DFT results

| formula | case | method | center-to-ligand d_min(La–Cl) [Å] | longest La(center)–Cl(ligand) distance [Å] | d(La–N) [Å] | ∠Cl–La–Cl [°] | θ_min(Cl–La–N) [°] | maximum Cl-La-N angle [°] |
|---|---|---|---|---|---|---|---|---|
| gaseous LaCl2(NHtBu)⁻ | doublet, anion of: (tert-butylamido)dichlorolanthanum | ωB97X-D3(BJ) | 2.684 | 2.704 | 2.317 | 115 | 106 | 113 |